First-principles data

formula	symmetry	method	result
stannous sulfate (SnSO<sub>4</sub>)	P-1	r2SCAN+rVV10	mean Bader charge on tin atoms 1.60 e; mean Bader charge on sulfur atoms 4.07 e; mean Bader charge on oxygen atoms -1.42 e
Ga13Sn3	Amm2	r²SCAN	mean Bader charge on gallium atoms -0.02 e; mean Bader charge on tin atoms 0.09 e
NiCuSn<sub>2</sub>	P-3m1	r²SCAN	mean Bader charge on nickel atoms -0.46 e; mean Bader charge on copper atoms -0.25 e; mean Bader charge on tin atoms 0.36 e
NbPd<sub>5</sub>P	P4/mmm	r²SCAN	mean Bader charge on niobium atoms 1.49 e; mean Bader charge on palladium atoms -0.28 e; mean Bader charge on phosphorus atoms -0.07 e
CaCdAsH	R-3m	r²SCAN	mean Bader charge on calcium atoms 1.49 e; mean Bader charge on cadmium atoms 0.43 e; mean Bader charge on arsenic atoms -1.34 e; mean Bader charge on hydrogen atoms -0.58 e
Nb<sub>4</sub>GaSnC<sub>2</sub>	P-6m2	r²SCAN	mean Bader charge on niobium atoms 1.28 e; mean Bader charge on gallium atoms -0.71 e; mean Bader charge on tin atoms -0.65 e; mean Bader charge on carbon atoms -1.87 e
SrNi<sub>6</sub>P<sub>2</sub>	Cmmm	r²SCAN	mean Bader charge on strontium atoms 1.44 e; mean Bader charge on nickel atoms 0.01 e; mean Bader charge on phosphorus atoms -0.75 e
Rb<sub>2</sub>LiTiSb<sub>2</sub>	Ibam	r2SCAN+rVV10	mean Bader charge on rubidium atoms 0.72 e; mean Bader charge on lithium atoms 0.87 e; mean Bader charge on titanium atoms 1.23 e; mean Bader charge on antimony atoms -1.77 e